{"formula": "YSc₂N₃", "case": "thin film exposing the (110) face, about 9 Å thick ({100} on the underlying cubic axes)", "xc": "r²SCAN+D3(BJ)-ATM", "ionization potential (IP) [eV]": 3.24}